DFT results

formula  case  theory  remark  mean F-C ICOHP for added F bonded to 1 C [eV]  mean ICOBI per F–C bond, added F with 1 C neighbors
H-terminated diamond(100)-(2×1), one H per dimer atom, after adsorption of 1.0 HF per nm²  cell area 1.01 nm²  r2SCAN+rVV10  a rebuilt layer, which a real surface needn't reach; from a provisional projection  -11.19  0.84